Calculated properties

According to rev-vdW-DF2//r²SCAN+rVV10, initially bare amorphous HfO2, after replacing 5.0 O per nm² by 2 F each (1.20 nm² cell) (remark: a rebuilt layer, which a real surface needn't reach; one patch of a glass that a learned potential made) has a shift of the vacuum level from the unmodified surface (against the potential deep in the slab) of 0.74 eV. According to HSE06//r²SCAN+rVV10, Si(110), with one H on each top Si atom, after replacing 9.6 H per nm² by F (1.25 nm² cell) (remark: r2SCAN+rVV10 missed its lab check on level shifts) has a shift of the vacuum level from the unmodified surface (against the potential deep in the slab) of 1.85 eV.